Within HSE06-D3(BJ)//r2SCAN+rVV10 with a ωB97M-V cluster correction, the etch step (*O)3Si(CH3) + HCl(g) → (*O)3SiCl + CH4(g) (HCl replacing CH3) on amorphous SiO2 with a surface Si-CH3 density of 4.1 nm⁻² (at the Si atom initially coordinated to three O at 1.62, 1.64 and 1.67 Å and one C at 1.85 Å, breaking the 1.85 Å bond, 1.45 nm² supercell) (remark: not checked against measurements; may include the release of crowding strain; one patch of a glass that a learned potential made; one site of one small amorphous model) is found to have an E(separated products) − E(separated reactants) of -1.02 eV, a reaction energy ΔEr (free reactants to adsorbed products, desorption excluded) of -1.26 eV and a desorption energy of the gas-phase product of 0.24 eV.

Within rev-vdW-DF2//r2SCAN+rVV10, the reaction Hf(NEtMe)4 → HfC12H32N4(H)* (in which the surface's O-H bond parts, with what it took from the surface in brackets; Hf(NEtMe)4 = tetrakis(ethylmethylamido)hafnium) at a full inhibitor layer of acetylacetone (enol) (bound by Hacac + OH* → C5H7O2* + H2O; 3.3 per nm²), less one molecule per cell, on amorphous HfO2 with 6.7 OH per nm² (1.19 nm² cell) (remark: not checked against measurements; a product has no bond to the surface, and might desorb; one patch of a glass that a learned potential made) is found to have a reaction energy from the separated reactants to the adsorbed products of 0.28 eV.

Within RPBE//rev-vdW-DF2, the reaction SiH* → H* + Si* on Ru/Si-terminated CsCl-type RuSi(110) (remark: not checked against measurements) is found to have an energy change of the surface reaction, each species adsorbed on its own of 0.26 eV.

The reaction [C2H3O2]* + HfCp(OMe)3 → OMe* + [C2H3O2]Hf(C5H5)(OMe)2* (HfCp(OMe)3 = (cyclopentadienyl)trimethoxohafnium) at a full inhibitor layer of acetic acid (bound by AcOH → C2H3O2* + ½ H2; 7.6 per nm²), less one molecule per cell, on clean Ru(0001) surface (simulation cell cross-section 1.57 nm²) was studied in r2SCAN+rVV10 (remark: not checked against measurements), where its reaction energy from the separated reactants to the adsorbed products equals -0.24 eV.

the dissociation of Al(N(CH3)2)3Cl* into Al(N(CH3)2)3* and Cl* on Al/Co-terminated CoAl(110) was studied in r2SCAN+rVV10//rev-vdW-DF2 (remark: this method puts whole depositions too far uphill; the slab's lower magnetic state isn't used), where its energy change of the surface reaction, each species adsorbed on its own equals -0.40 eV.

the reaction IrF* + H* → Ir* + HF* on Al/Ir-terminated IrAl(110) was studied in RPBE//rev-vdW-DF2 (remark: this method puts whole depositions too far uphill), where its energy change of the surface reaction, each species adsorbed on its own equals 1.19 eV.

Within optB88-vdW//rev-vdW-DF2, the reaction cyclo[CH2CH2CH2CHCHCH]* → chd* + H* on Mo/N-terminated β-Mo2N(001) (chd: 1,3-cyclohexadiene) (remark: not checked against measurements) is found to have an energy change of the surface reaction, each species adsorbed on its own of -0.26 eV.

Within rev-vdW-DF2, the reaction CH* + O* → OH* + C* on Pt(111) (remark: not checked against measurements) is found to have an energy change of the surface reaction, each species adsorbed on its own of 0.48 eV.

CH3CH2CHC* dissociation to CH3CHCHC* + H* on the RhAl(110) surface exposing both Al and Rh was studied in RPBE//rev-vdW-DF2 (remark: not checked against measurements), where its energy change of the surface reaction, each species adsorbed on its own equals 0.48 eV.

The reaction O-H* + MoF6 → O-MoF5* + HF on amorphous Si2N2O slab bearing NH2 (1.7 nm⁻²), OH (3.4 nm⁻²) and NH (3.4 nm⁻²) (simulation cell cross-section 1.18 nm²) was studied in optB88-vdW//r2SCAN+rVV10 (remark: not checked against measurements; its edge-sharing tetrahedra may be unusually reactive; one patch of a glass that a learned potential made; the slab has a lower form), where its reaction energy from the separated reactants to the adsorbed products equals -1.23 eV, its ΔE, separated reactants → separated products equals -0.65 eV and its desorption energy of the gaseous by-product equals 0.58 eV.

Within RPBE//r2SCAN+rVV10, the reaction C6H17N2Si* + H2O → SiMe2(NMe2)2 + OH* at a full inhibitor layer of bis(dimethylamino)dimethylsilane (bound by SiMe2(NMe2)2 → SiC6H17N2* + ½ H2; 2.0 per nm²) on clean Mo(110) surface (simulation cell cross-section 1.54 nm²) (remark: r2SCAN+rVV10 missed its lab check on layers' densities and losses; other bonds change too) is found to have a reaction energy from the separated reactants to the adsorbed products of -0.59 eV, a ΔE, separated reactants → separated products of -2.50 eV and a desorption energy of the gaseous by-product of -1.91 eV.

The reaction Hf(MeCp)2Me(OMe) → C14H19HfO* + H* (by C-H scission; Hf(MeCp)2Me(OMe) = methoxo(methyl)bis(methylcyclopentadienyl)hafnium) at a full inhibitor layer of acetylacetone (enol) (bound by Hacac → C5H7O2* + ½ H2; 2.7 per nm²) on clean W(110) surface (simulation cell cross-section 1.48 nm²) was studied in optB88-vdW//r2SCAN+rVV10 (remark: not checked against measurements), where its reaction energy from the separated reactants to the adsorbed products equals 0.25 eV.